Calculated properties

compound & system & theory & remark & energy required to break the bond at T = 0 K [eV] \\
\hline
gas-phase dissociation TiEtCl → TiEt + Cl & - & ωB97M-V//ωB97X-D3(BJ) & not checked against measurements & 5.06 \\
the gas-phase dissociation BF2(OH) → BF2 + OH & - & CCSD(T)//ωB97X-D3(BJ) & not checked against measurements & 6.45 \\
gas-phase dissociation SnMeBr2 → SnMeBr + Br & - & CCSD(T)//ωB97X-D3(BJ) & not checked against measurements & 1.93 \\
gas-phase dissociation 2-C4F8 → CF3CFCCF3 + F & parent molecule: (E)-octafluoro-2-butene & r2SCAN-D4//ωB97X-D3(BJ) & not checked against measurements & 4.93 \\
gas-phase dissociation SiCl2(OiPr) → SiCl2 + OiPr & - & CCSD(T)//ωB97X-D3(BJ) & not checked against measurements & 3.17 \\
the gas-phase dissociation RuCl3 → RuCl2 + Cl & - & ωB97M-V//ωB97X-D3(BJ) & not checked against measurements & 2.29 \\
the gas-phase dissociation Ge(OEt)3 → Ge(OEt)2 + OEt & - & r2SCAN-D4//ωB97X-D3(BJ) & not checked against measurements; a structure keeps a stray imaginary mode & 1.48 \\
gas-phase dissociation MoCl5(OMe2) → MoCl5 + Me2O & - & ωB97M-V//ωB97X-D3(BJ) & not checked against measurements & 0.67 \\